Calculated properties

We ran DFT (r2SCAN) on ordered Ge$_{0.5}$Si$_{0.5}$O$_2$ (C222$_1$) (temperature: 300) and found that its lattice thermal conductivity along the c axis at 300 K (BTE, r2SCAN) is 7.00 W/(m K). When Se4SrTiTl2 (P2_12_12) is calculated with r2SCAN+rVV10, the shear modulus G is 10 GPa and the tensile modulus is 28 GPa. When the (211) surface plane of Rb$_2$Sn$_2$Te$_3$ (I2$_1$3) is calculated with DFT (r2SCAN) (remark: perhaps lowered by a distortion), the surface formation energy is 0.19 J m⁻². We ran r2SCAN+rVV10 on ordered KCd$_{0.5}$Zn$_{0.5}$P (Pmma) and found that its E$_{form}$ is -0.51 eV atom⁻¹. We ran r2SCAN with independent particles and HSE06's gap, at 589 nm on ordered Zr$_{0.25}$Ti$_{0.75}$O$_2$ (P2/c) (gap: HSE06, wavelength: 589, thickness: 500) and found that its real part of the refractive index at 589 nm (provided the direct gap exceeds the photon energy) is 2.39 and its birefringence at 589 nm (if below the direct band gap) is 0.180. When RuSi3 (P63/mmc) is calculated with DFT (r2SCAN), the calculated energy gap is 0.00 eV. When Pb3Ge10Te10S3 (R3) (temperature: 300, bands: hse06, carriers: holes, doping: 19) is calculated with strained cells' stresses (r2SCAN+rVV10), the longitudinal modulus M passed to AMSET is 61 GPa. We ran DFT (PBEsol) on the (110) surface plane of Re$_2$IrAl$_2$ (I4/mmm) and found that its surface formation energy is 2.64 J m⁻². When the (100) surface plane of Mg$_4$Hg$_2$Si (P4/mmm) is calculated with DFT (r2SCAN), the work function Φ is 3.63 eV. We ran r2SCAN+DMFT at 600 K with a fixed double counting on Co$_8$Pt (I4/mmm) (remark: with mostly assumed scattering) and found that its paramagnetic DMFT electronic thermal conductivity at 600 K is 56.3 W/(m K). When Cs$_2$BaPbV$_2$O$_8$ (P2$_1$) is calculated with DFT (r2SCAN), the ρ is 5.20 g/cm³, the formation energy ΔE$_{cp}$ relative to the most competing phases is 16 meV/atom and the cohesive energy per atom is 5.26 eV atom⁻¹. When copper(I) vanadate (Cu$_3$VO$_4$) (Cm) is calculated with r2SCAN+U, the shear modulus G is 29 GPa and the tensile modulus is 80 GPa.